Computed values

Within HSE06 hybrid DFT, PbTi(BO3)2 (R-3) is found to have a theoretical smallest direct band-gap energy Eg,dir of 4.02 eV.
copper(II) chromate (I-4) was studied in r2SCAN+U, where its theoretical band gap equals 0.7 eV.
HoNiSb2 (P4/nmm) was studied in r2SCAN meta-GGA (remark: 4f levels left out), where its theoretical band gap equals 0.0 eV.
Within r2SCAN meta-GGA, Mg5Co (P6_3/mmc) is found to have a calculated density of 2.45 g/cc, an energy relative to competing phases of 163 meV atom⁻¹, a cohesive energy (E_coh) of 2.05 eV atom⁻¹ and a Fermi-level density of states of 0.41 per eV per atom.